Simulation summary

Compound & Symmetry & Theory & Remark & Alloy formation enthalpy from the C2 parent compounds SnHfGe$_{2}$O$_{7}$ and SnHfSi$_{2}$O$_{7}$ [meV per atom] \\
\hline
SnHfSiGeO7 & P1 & r2SCAN+D3(BJ)-ATM & doubtful: the cell and its end members may not have kept one structure & 2.343 \\